First-principles data

| Crystal | Symmetry | Functional | Result | measured |
|---|---|---|---|---|
| ThNi2Si2 | I4/mmm | DFT (r2SCAN) | shear modulus 82.0 GPa; Young's modulus 210 GPa; Poisson ratio 0.28; density 8.54 g/cm³; hydrostatic bulk modulus 160 GPa; universal anisotropy index 0.05 | density = 8.49 g/cm³ (ThCr2Si2 type, X-ray density, X-ray diffraction) |
| Mg4Mo3O12 | Pnma | r2SCAN+U | energy of formation -2.42 eV per atom | - |
| CaTi2O5 | Pmmn | DFT (r2SCAN) | mean Bader charge (Ca) 1.64 e; mean Bader charge (Ti) 2.26 e; mean Bader charge (O) -1.23 e | - |
| KNaLaTaO5 | P4/nmm | DFT (r2SCAN) | mean Bader basin volume (K) 20.3 Å³; mean Bader basin volume (Na) 8.3 Å³; mean Bader basin volume (La) 17.9 Å³; mean Bader basin volume (Ta) 10.6 Å³; mean Bader basin volume (O) 16.4 Å³ | - |
| C19H11F3FeO4 | P-1 | r2SCAN+rVV10 | mean Bader basin volume (Fe) 9.1 Å³; mean Bader basin volume (H) 6.4 Å³; mean Bader basin volume (C) 10.1 Å³; mean Bader basin volume (O) 18.7 Å³; mean Bader basin volume (F) 15.4 Å³ | - |
| CsCrTe2 | R3m | r2SCAN+rVV10 | nearest neighbours (Cr–Te) 2.79 Å; nearest neighbours (Cs–Te) 3.72 Å | - |
| TaNbVMo | Imm2 | DFT (r2SCAN) | reflectance (450 nm) 56 %; reflectance (550 nm) 57 %; reflectance (633 nm) 58 %; reflectance (650 nm) 59 % | - |
| BaPtZn | Pnma | DFT (r2SCAN) | absorption of a small sphere in water (400 to 700 nm) 21 μm²/μm³; absorption of a small sphere in water (700 to 1350 nm) 5.5 μm²/μm³ | - |
| Th7Os3 | P6_3mc | DFT (r2SCAN) | bulk modulus 81 GPa | - |
| ScAg2Sb | P4/mmm | DFT (r2SCAN) | calculated band gap 0.00 eV | - |
| ordered Ba0.75Sr0.25Po | Cmmm | r2SCAN+rVV10 | mean Bader basin volume (Ba) 30.2 Å³; mean Bader basin volume (Sr) 22.3 Å³; mean Bader basin volume (Po) 60.0 Å³ | - |
| Sc2RhPt | P4/mmm | DFT (r2SCAN) | reflectance (450 nm) 25 %; reflectance (550 nm) 49 %; reflectance (633 nm) 64 %; reflectance (650 nm) 64 % | - |
| Sr4Sn2Se9 | Pbam | r2SCAN+rVV10 | calculated least direct gap 1.08 eV; calculated band gap with spin-orbit coupling 1.05 eV | - |
| KBaGdWO6 | F-43m | r2SCAN+SOC | spin magnetisation 0.55 T | - |
| Sc2NiCuC | P4/mmm | DFT (r2SCAN) | states at the Fermi level 0.61 per eV per atom | - |
| MgAl4O7 | C2/c | DFT (r2SCAN) | nearest neighbours (Al–O) 1.73 Å; nearest neighbours (Mg–O) 2.02 Å | - |
| SrZn2Al2 | I4/mmm | DFT (r2SCAN) | plasma frequency 5.90 eV; rms Fermi velocity 8.83 ×10⁵ m/s; resistivity times mean free path 12.9 ×10⁻¹⁶ Ω m²; lowest plasma frequency 5.44 eV; highest plasma frequency 6.12 eV; resistivity times mean free path along best axis 12.0 ×10⁻¹⁶ Ω m² | - |
| Mg2Ru5SnSi2 | P4/mbm | DFT (r2SCAN) | mean Bader charge (Mg) 1.64 e; mean Bader charge (Ru) -1.04 e; mean Bader charge (Sn) 0.47 e; mean Bader charge (Si) 0.72 e | - |
| Fr2RbHgF6 | Fm-3m | DFT (r2SCAN) | energy of formation -2.31 eV per atom | - |
| Sr3Mg2Al7 | R-3m | DFT (r2SCAN) | field gradient Vzz (Mg) -0.90 ×10²¹ V/m²; field gradient's asymmetry (Mg) 0.00; quadrupole coupling size (Mg) 4.31 MHz; highest NQR line (Mg) 1.29 MHz | - |
| C10H16O5 | P1 | r2SCAN+rVV10 | electron density of states mass 1.5 m_e; effective density of conduction states at 300 K 4.6e+19 per cm³; distance to the next conduction band 1.08 eV; hole mass 7.7 m_e; hole density of states mass 9.2 m_e; effective density of valence states at 300 K 7e+20 per cm³ | - |
| ZrVSe4 | C2/m | r2SCAN+rVV10 | states at the Fermi level per eV per atom of its element (Zr 4d) 0.083; states at the Fermi level per eV per atom of its element (V 3d) 0.55; states at the Fermi level per eV per atom of its element (Se 4p) 0.23 | - |
| LaY2AlN | P4/mmm | DFT (r2SCAN) | mean Bader charge (La) 1.21 e; mean Bader charge (Y) 1.47 e; mean Bader charge (Al) -2.13 e; mean Bader charge (N) -2.02 e | - |
| MoNiPt6 | P4/mmm | DFT (r2SCAN) | mean Bader charge (Mo) 1.31 e; mean Bader charge (Ni) 0.51 e; mean Bader charge (Pt) -0.30 e | - |